Calculated properties

Ti₄S₃O₃ (space group C2) | DFT-LDA (remark: doubtful: it includes the strain energy of another functional's geometry) | mixing enthalpy with respect to Immm Ti₂O₃ and Immm Ti₂S₃: 184.2 meV/atom